## W substituting for Ti at the (113) twin boundary in C54 TiSi₂, 1.4 solute atoms per nm², with a the shortest axis and c the longest
RPBE results
remark: not checked against measurements; the solute's site lies off the boundary plane
segregation energy at the most favourable site relative to the corresponding bulk TiSi₂ site, negative if bound: 0.01 eV